DFT results

At the r2SCAN level, Th2BeSi (Amm2) shows a bulk modulus of 73 GPa.
At the r2SCAN+rVV10 level, rhombohedral Sb<sub>4</sub>Te<sub>2</sub>S (#166) shows a total magnetic moment per atom of 0.00 Bohr magnetons per atom.